DFT (PBE) run on titanium zirconium nitride TiZr₂N₃ (P3̄m1), neutral missing nitrogen atom (V_N) (next to 6 Zr), vs. pure elements, 24 atoms/cell finished: formation energy E_f = 3.2 eV
DFT (LDA) run on ordered Ta₀.₅Nb₀.₅B(0 1 0) surface (Amm2), d_slab = 9.8 Å finished: workfunction = 4.0 eV
optB88-vdW run on Bi1 Sb1 Te3 (P2/m), ultrathin sheet, 1-layer slab finished: ionisation energy = 5.3 eV
DFT (r2SCAN) run on S3 Se4 Te1 Zr4, ultrathin sheet (remark: doubtful) finished: electron affinity = 5.2 eV